{"compound": "monoclinic ZrO2", "space_group": "P21/c", "system": "magnesium-chlorine pair (Mg(Zr)–Cl(O)), charge +3, on the O site with 3 Zr at 2.05 to 2.16 Å, atom: O with 1 Cl at 1.65 Å, 1 Mg at 2.18 Å and 2 Zr at 2.28 to 2.72 Å, 1.7 Å from the defect", "method": "PBEsol ΔSCF on r2SCAN geometries", "remark": "such values missed their lab check; less sure, as charge may have moved towards the hole", "O 1s BE shift referenced to the same crystallographic site in the pristine host [eV]": 2.83, "O 1s core-level binding energy shift relative to the average over O sites in the perfect crystal [eV]": 2.60}
{"compound": "amorphous In-Ga oxide (In:Ga = 1:5)", "system": "O atom (of those within 4 Å) whose 1s level changes most at an O vacancy (charge +2)", "method": "HSE06 ΔSCF on r2SCAN geometries", "remark": "not checked against measurements; a learned potential made the glass; without the cell's charged background, about 0.2 eV higher per unit of positive charge; some sites aren't minima in HSE06; most sites include a lasting rearrangement of the glass", "site-averaged oxygen 1s core-electron binding energy shift (ΔCEBE) for the 6 sites bonded to 1 indium and 2 gallium atoms, relative to the oxygen mean in the defect-free film [eV]": 0.26}
{"compound": "amorphous SiO2 on β-Ga2O3(001)", "system": "O atom (bonded to 1 Si at 1.62 Å and 1 Ga at 1.82 Å with an angle of 130°; 0.5 Å into the amorphous SiO2 from the interface) in a stack", "method": "PBEsol ΔSCF on HSE06 geometries", "remark": "atoms' shifts narrowly missed their lab check; one small model of the interface; includes this model's interface dipole", "O 1s binding energy shift with respect to the average peak position within the β-Ga2O3 [eV]": -0.36, "initial-state part of the O 1s shift (relative to the mean line inside the β-Ga2O3) [eV]": -0.95, "final-state (screening) part of the O 1s shift (relative to the mean line inside the β-Ga2O3) [eV]": 0.59}
{"compound": "SiO2 on polar-face GaN", "system": "O atom (bonded to 1 Si at 1.59 Å and 1 Ga at 1.81 Å with an angle of 125°; 4.3 Å from the defect's centre; 1.0 Å into the amorphous SiO2 from the interface at the Ga face (0001) of GaN) at an N vacancy with added O (charge -1; 1.4 Å into the GaN from the interface at the Ga face (0001) of GaN) in a stack", "method": "HSE06 ΔSCF", "remark": "atoms' shifts narrowly missed their lab check; one small model of the interface", "ΔBE(O 1s) vs. the interior mean of defect-free amorphous SiO2 [eV]": -2.13}